{"compound": "Ta2Nb2V7Ge", "space_group": "P-3m1, no. 164", "method": "r2SCAN", "bulk resistivity at room temperature [micro-ohm cm]": 109.2}
{"compound": "MgCoAl4", "space_group": "Pmma, no. 51", "method": "PBEsol", "bulk resistivity at room temperature [micro-ohm cm]": 15.4}
{"compound": "YSc2O4", "space_group": "Cmcm, no. 63", "method": "r2SCAN", "bulk resistivity at room temperature [micro-ohm cm]": 55.0}
{"compound": "HfTiN2", "space_group": "P4/mmm", "method": "r2SCAN", "bulk resistivity at room temperature [micro-ohm cm]": 23.1}
{"compound": "LaIrB", "space_group": "P21/c", "method": "r2SCAN", "bulk resistivity at room temperature [micro-ohm cm]": 72.0}
{"compound": "Sc4HfN5", "space_group": "I4/m", "method": "r2SCAN", "bulk resistivity at room temperature [micro-ohm cm]": 11.0}
{"compound": "Hf3Ti2SnB8", "space_group": "P-6m2, no. 187", "method": "r2SCAN", "bulk resistivity at room temperature [micro-ohm cm]": 10.2}
{"compound": "CaScAu2", "space_group": "Fm-3m", "method": "r2SCAN", "bulk resistivity at room temperature [micro-ohm cm]": 17.2}
{"compound": "Ti2Nb2C3Cl2", "space_group": "P-3m1", "method": "r2SCAN", "bulk resistivity at room temperature [micro-ohm cm]": 85.2}
{"compound": "NiAg5Al2", "space_group": "P4/mmm, no. 123", "method": "r2SCAN", "bulk resistivity at room temperature [micro-ohm cm]": 6.2}
{"compound": "In3SnO6", "space_group": "R-3, no. 148", "method": "r2SCAN", "bulk resistivity at room temperature [micro-ohm cm]": 16.9}
{"compound": "DySb (dysprosium antimonide)", "space_group": "Fm-3m, no. 225", "method": "r2SCAN", "bulk resistivity at room temperature [micro-ohm cm]": 22.0}